[HSE06 hybrid DFT] tetragonal InAgS₂, +4.5% shear, axes [100] and [001] (remark: without LO-TO splitting): highest zone-center phonon frequency = 331 cm⁻¹